Simulation summary

We ran vdW-DF2 on WCl6 adsorbed on bare Cu(111) (coverage 1.14 per nm², intact) (remark: the same calculation in r2SCAN+rVV10 missed its lab check) and found that its electronic adsorption energy ΔE_ads, exothermic negative is -1.46 eV.

When HNMe2 adsorbed on Si(100)-(2×1), with one NH2 and one H on each dimer, and every NH2 on the same side of the row (molecular adsorption, coverage 0.85 nm⁻²) is calculated with r²SCAN+rVV10 (remark: not checked against measurements), the electronic adsorption energy ΔE_ads, exothermic negative is -0.49 eV.

We ran rev-vdW-DF2//r²SCAN+rVV10 on CH4 on chlorinated rutile TiO2(110) (2.6 terminal Cl and 2.6 bridging Cl per nm²) (molecular adsorption, coverage 0.87 nm⁻²) (remark: not checked against measurements; depends on the slab's thickness) and found that its electronic adsorption energy ΔE_ads, exothermic negative is -0.24 eV.

We ran vdW-DF2 on EtSH adsorbed on Ir(111), with a quarter layer of O in fcc hollows (2×2) (molecular adsorption, coverage 0.98 nm⁻²) (remark: not checked against measurements) and found that its electronic adsorption energy ΔE_ads, exothermic negative is -1.14 eV.

When HMe-amd adsorbed on Al/Ir-terminated IrAl(110) (HMe-amd: N,N'-dimethylacetamidine) is calculated with rev-vdW-DF2 (remark: this method missed its lab check), the adsorbate binding energy (negative = attractive) is -1.66 eV and the reaction energy to form it from the gases CH4, NH3 and H2 is 2.88 eV.

We ran RPBE//rev-vdW-DF2 on cyclo[CH2CH2CH2CH2CH2CH2]* on Si-terminated TiSi(210) (b < c < a setting) (remark: the same calculation in rev-vdW-DF2 missed its lab check) and found that its adsorbate binding energy (negative = attractive) is 0.23 eV and its formation energy referenced to gas-phase CH4 and H2 is 4.94 eV.

When Hf(NEtMe)4 adsorbed on amorphous SiO2 with 4.1 OH per nm² (molecular adsorption, coverage 0.69 nm⁻²) is calculated with rev-vdW-DF2//r²SCAN+rVV10 (remark: the same calculation in r2SCAN+rVV10 missed its lab check; one small patch, and a learned potential made the glass; the surface is metastable, as it has a lower form; at best metastable, as a reacted form is lower in r2SCAN+rVV10), the electronic adsorption energy ΔE_ads, exothermic negative is -1.31 eV.

When SiO on the Si-terminated (111) surface of C54-phase TiSi2 is calculated with rev-vdW-DF2 (remark: this method missed its lab check), the adsorbate binding energy (negative = attractive) is -2.28 eV and the reaction energy to form it from the gases H2O, SiH4 and H2 is -0.97 eV.

When Hf/N-terminated HfN(100) with adsorbed CH3CHCH2 is calculated with optB88-vdW//rev-vdW-DF2 (remark: the same calculation in rev-vdW-DF2 missed its lab check; the program warned about an electronic state), the adsorbate binding energy (negative = attractive) is -1.12 eV and the formation energy referenced to gas-phase CH4 and H2 is 1.69 eV.

We ran HSE06-D3//r²SCAN+rVV10 on B2H6 adsorbed on a bare InP(110) slab (molecular adsorption, coverage 0.68 nm⁻²) (remark: the same calculation in r2SCAN+rVV10 missed its lab check) and found that its electronic adsorption energy ΔE_ads, exothermic negative is -0.46 eV.

When SiH(NMe2)3 adsorbed on bare bixbyite Y2O3(111) (molecular adsorption, coverage 0.52 nm⁻²) is calculated with rev-vdW-DF2//r²SCAN+rVV10 (remark: not checked against measurements; at best metastable, as a reacted form is lower in r2SCAN+rVV10), the electronic adsorption energy ΔE_ads, exothermic negative is -1.41 eV.

We ran r²SCAN+rVV10 on CH4 on Ru(0001) with every fcc hollow filled by H (molecular adsorption, coverage 0.99 nm⁻²) (remark: not checked against measurements) and found that its electronic adsorption energy ΔE_ads, exothermic negative is -0.15 eV.

We ran r²SCAN+rVV10//rev-vdW-DF2 on BH2F(ads) on Mo(111) (remark: the same calculation in rev-vdW-DF2 missed its lab check) and found that its adsorbate binding energy (negative = attractive) is -2.25 eV and its reaction energy to form it from the gases BH3, HF and H2 is -3.67 eV.

We ran RPBE-D3//r²SCAN+rVV10 on BF3 on monoclinic HfO2(001) after fluorination to 7.6 bridging F per square nanometre (molecular adsorption, coverage 0.95 nm⁻²) (remark: not checked against measurements; one of several forms of this termination; the surface is metastable, as it has a lower form) and found that its electronic adsorption energy ΔE_ads, exothermic negative is -0.69 eV.

When ZnEt2 adsorbed on bare monoclinic ZrO2(-111) (molecular adsorption, coverage 0.75 nm⁻²) is calculated with rev-vdW-DF2//r²SCAN+rVV10 (remark: not checked against measurements), the electronic adsorption energy ΔE_ads, exothermic negative is -1.09 eV.

When NH3 adsorbed at the bare (010) face of β-Ga2O3 (molecular adsorption, coverage 0.73 nm⁻²) is calculated with ωB97M-V//r²SCAN+rVV10 (remark: the surface is metastable, as it has a lower form), the electronic adsorption energy ΔE_ads, exothermic negative is -1.96 eV.